Calculated properties

ωB97M-V/SMD//B3LYP-D4 run on transition state in the aqueous cleavage of the Ge-H bond of Ge(GeH3)3-H (a cluster model of germanium) by water (helped by H3PO4), 3 further explicit waters, etchant at 1 mol/L, direct path with no adduct; at this point: Ge-O forms, Ge-H breaks and 3 H transfers finished: Wiberg bond order between the central Ge and the leaving H = 0.40, IAO net charge q(Ge) of the central atom = 0.21 e, partial charge on the leaving hydrogen from intrinsic atomic orbital analysis = -0.15 e, Wiberg bond index of the forming Ge–O bond = 0.21